{"compound": "dissociative attachment process e + ICN → N + CI⁻ in the gas phase", "system": "parent molecule: cyanogen iodide", "method": "B2GP-PLYP-D3(BJ)//ωB97X-D3(BJ)", "remark": "not checked against measurements", "minimum energy thermochemically required for the reaction at 0 K [eV]": 6.60}
{"compound": "monoclinic HfO2", "system": "Rh_Hf, net magnetization 0 μB (q = -1), 1 μB (q = -2)", "method": "r²SCAN", "remark": "the host also self-traps holes; such values missed their lab check", "PL band width W(0 K) for hole capture by the -2 state [eV]": 0.54}
{"compound": "gas-phase ion-pair formation e⁻ + GaH(OEt) → Ga(OEt)⁺ + H⁻ + e⁻", "method": "r²SCAN-D4//ωB97X-D3(BJ)", "remark": "not checked against measurements", "minimum energy thermochemically required for the reaction at 0 K [eV]": 9.31}
{"compound": "pristine (010) facet of Pnma NiSi (smallest lattice constant b)", "system": "F atom (bonded to C; one of 3 alike) of intact adsorbed CF3COOH, surface concentration Γ = 0.89 nm⁻²", "method": "RPBE ΔSCF on r²SCAN+rVV10 geometries", "remark": "not checked against measurements; the thin slab distorts; the surface is metastable, as it has a lower form; at best metastable, as a reacted form is lower", "F 1s BE shift (after adding the work function of the surface without adsorbates, reference: F attached to C in CF3COOH vapor) [eV]": -2.14}
{"compound": "Ru(C3H2O4)2(H2O)2⁻ (aq)", "system": "octahedral, doublet, ligand bound by 4 carboxyl O; ligand, in any protonation state: malonate", "method": "B3LYP-D4/C-PCM with 12 explicit outer waters", "dav(Ru–O_carboxyl) [angstrom]": 2.031, "average Ru–OH₂ bond length [angstrom]": 2.072, "number of hydrogen bonds donated to outer-sphere water molecules": 4, "number of H-bonds accepted from outer-shell waters": 7}
{"compound": "w-AlN:Y with Y at 8.33% of cation sites, located in every other (0001) cation plane", "system": "variable-cell relaxation to zero stress, Al44Y4N48 supercell", "method": "r²SCAN+rVV10", "mean Z* of Al normal to the c axis [e]": 2.56, "mean Z*zz of Al (z ∥ c) [e]": 2.68, "mean Z* of Y normal to the c axis [e]": 3.23, "mean Z*zz of Y (z ∥ c) [e]": 3.35, "mean Z* of N normal to the c axis [e]": -2.61, "mean Z*zz of N (z ∥ c) [e]": -2.73}
{"compound": "the gas-phase dissociation SnH2(NCMe)⁺ → SnH(NCMe) + H⁺", "system": "NCMe: acetonitrile", "method": "ωB97M-V//ωB97X-D3(BJ)", "remark": "not checked against measurements", "E_diss at 0 K [eV]": 9.16}
{"compound": "the second transition state in the aqueous cleavage of the Si-H bond of Si(SiH3)(CH3)(OH)-H (a cluster model of silicon with carbon) by HF", "system": "3 further explicit waters, etchant at 1 mol/L, associative path; at this point: Si-H breaks and H transfer", "method": "ωB97M-V/SMD//B3LYP-D4", "Si–H(leaving group) Wiberg bond index": 0.39, "intrinsic atomic orbital (IAO) charge on the Si center [e]": 1.31, "charge of the departing H atom in the intrinsic atomic orbital basis [e]": -0.30}
{"compound": "C", "space_group": "Fd-3m", "system": "O_C-O_C pair, global-minimum configuration found for each charge state", "method": "HSE", "remark": "the spin is unsure", "lowest principal elastic dipole moment at charge 0 (positive sign: defect expands the lattice) [eV]": -8.2, "second-largest principal component of the elastic dipole tensor for charge state 0 (positive if the defect expands the lattice) [eV]": 18.9, "largest eigenvalue of the defect force-dipole tensor at charge 0 (positive when the defect expands the lattice) [eV]": 41.8}
{"compound": "Pca2₁ ZrO2 with 6.25% Y on cation sites, compensated by vacancies on 1.56% of O sites", "system": "(001) film, -1% biaxial strain, Zr30Y2O63 SQS cell, homogeneous polarization switching via Pbcm with O crossing the cation planes", "method": "HSE06 on r²SCAN+rVV10 geometries", "remark": "not checked against measurements", "activation barrier for ferroelectric switching [meV per formula unit]": 161.3}
{"compound": "non-crystalline In–Ga–Zn oxide with [In]:[Ga]:[Zn] = 2:2:1", "system": "O atom (bonded to 2 Ga and 1 Zn; 3.91 Å from the defect) at interstitial H (charge +1; as a hydroxyl; nearest metals Zn at 2.3 Å, In at 2.5 Å, Zn at 2.6 Å, In at 2.6 Å and In at 2.8 Å)", "method": "r²SCAN", "remark": "such values missed their lab check; a learned potential made the glass", "nuclear quadrupole coupling constant C_Q of ¹⁷O [MHz]": 6.19, "quadrupolar asymmetry parameter ηQ": 0.63}
{"compound": "α-quartz SiO2", "system": "N_O-Sn_Si pair, charge 0, C1 symmetry, local vibrational mode: the only one, mainly a stretch of Si-N, in a phonon gap", "method": "RPBE at r²SCAN's lattice", "remark": "its lab check passed, but had no case like this", "harm. freq. [cm-1]": 905}
{"compound": "AlN(0001), with NH2 on three in four of the top Al atoms and NH3 on the rest, after replacing 1.0 NH2 per nm² by F", "system": "1.00 nm² cell", "method": "HSE06//r²SCAN+rVV10", "remark": "the polar slab has an unscreened field", "valence band edge of the top half of the slab, referenced to the vacuum level [eV]": -6.06, "lowest unoccupied eigenvalue of the upper half of the slab, aligned to the vacuum level [eV]": -0.93}
{"compound": "dissociative ionization of gaseous BH3(PH3) to BH3⁺ + PH3 + 2e⁻ by electron impact", "method": "CCSD(T)//ωB97X-D3(BJ)", "remark": "not checked against measurements", "minimum energy thermochemically required for the reaction at 0 K [eV]": 12.88}
{"compound": "wurtzite AlN with Mg on 8.33% of the cation sites and Ti on 8.33% of the cation sites", "system": "(0001) film at -3% biaxial strain, one quasi-random Al40Mg4Ti4N48 cell", "method": "r²SCAN+rVV10", "mean Z* of N normal to the c axis [e]": -2.58, "mean Z*zz of N (z ∥ c) [e]": -2.74}
{"compound": "near-interface Si dangling-bond defect backed by one N and two C at nitrided SiO2 on 4H-SiC(11-20)", "system": "0.6 Å into the 4H-SiC from interface 1, total charge 0, reaction: Si• + H2 → Si-H + H", "method": "HSE", "remark": "one path at one site in one model; this method missed its lab check", "relative energy of the initial state (zero: separated neutral dangling bond and H2 gas molecule) [eV]": 0.22, "transition-state energy relative to the isolated neutral dangling bond and gas-phase H2 [eV]": 0.79, "EFS − E(DB⁰) − E(H2, gas) [eV]": 0.76, "energy of the separated products relative to the separated reactants [eV]": 0.59}
{"compound": "H interstitial in amorphous In-Ga-Zn-O (In:Ga:Zn = 1:3:6)", "system": "sample #5, 154 atoms", "method": "HSE06 + transition-state theory with r²SCAN prefactors", "remark": "a learned potential made the glass; the activation energy is too high, to judge by measurements", "base-10 logarithm of the defect diffusivity in cm²/s at 100 °C in the +1 charge state": -17.3, "base-10 logarithm of the defect diffusivity in cm²/s at 200 °C in the +1 charge state": -14.2, "base-10 logarithm of the defect diffusivity in cm²/s at 300 °C in the +1 charge state": -12.1, "base-10 logarithm of the defect diffusivity in cm²/s at 400 °C in the +1 charge state": -10.6}
{"compound": "non-crystalline In–Ga–Zn oxide with [In]:[Ga]:[Zn] = 2:1:1", "system": "O atom (bonded to 2 In and 2 Zn; 2.84 Å from the defect) at interstitial H (charge -1; as H on metal; nearest metals Zn at 1.7 Å, In at 1.9 Å, In at 2.6 Å, Zn at 2.7 Å and In at 3.0 Å)", "method": "LAK on r²SCAN geometries", "remark": "such values missed their lab check; a learned potential made the glass; usually not the lowest form at this charge", "nuclear quadrupole coupling constant C_Q of ¹⁷O [MHz]": -2.28}
{"compound": "low-density non-crystalline InGaZnO4 (mass density 4.75 g/cm³)", "system": "In atom (neighbours O at 2.03, 2.04, 2.20 and 2.22 Å; nearest metal In at 3.27 Å; 2.3 Å from the defect) at an O vacancy (charge +2; the missing O was bonded to 3 In; nearest metals In at 2.2 Å, In at 2.3 Å, In at 2.6 Å, Ga at 3.3 Å and Zn at 3.7 Å)", "method": "HSE06 ΔSCF on r²SCAN geometries", "remark": "not checked against measurements; a learned potential made the glass; includes a lasting rearrangement of the glass; without the cell's charged background, about 0.2 eV higher per unit of positive charge", "In 3d core-level binding energy shift relative to the In average in the defect-free film [eV]": 1.14}
{"compound": "formation of O⁺ and TiH2 by cleavage of the rearranged molecular ion Ti(O)H2⁺ in the gas phase", "method": "ωB97M-V//ωB97X-D3(BJ)", "remark": "not checked against measurements; unsure, as CCSD(T) disagrees", "E_diss at 0 K [eV]": 13.50}
{"compound": "non-crystalline In–Ga–Zn oxide with [In]:[Ga]:[Zn] = 1:3:2", "system": "O atom (bonded to 2 Ga and 1 Zn at 1.84 to 1.94 Å), non-defective cell, melt-quench realization 2", "method": "r²SCAN with semicore states", "remark": "such values missed their lab check; a learned potential made the glass", "nuclear quadrupole coupling constant C_Q of ¹⁷O [MHz]": 4.52}
{"compound": "gas-phase dissociative electron attachment e⁻ + InMe2(iPr) → InMe(iPr) + CH3⁻", "method": "CCSD(T)//ωB97X-D3(BJ)", "remark": "not checked against measurements", "minimum energy thermochemically required for the reaction at 0 K [eV]": 2.62}
{"compound": "gaseous Ni(NH2)⁻", "system": "triplet, anion of: amidonickel", "method": "ωB97X-D3(BJ)", "remark": "a ground state's spin is unsure", "Hirshfeld atomic charge of Ni [e]": -0.59, "sum of Hirshfeld atomic charges in the amido ligand [e]": -0.41, "Hirshfeld ρs(Ni)": 1.88, "Hirshfeld Nα − Nβ for the amido ligand": 0.12}
{"compound": "the gas-phase dissociation SnMe3(CF3) → SnMe2(CF3) + CH3", "method": "r²SCAN-D4//ωB97X-D3(BJ)", "remark": "not checked against measurements", "0 K bond dissociation energy [eV]": 2.70}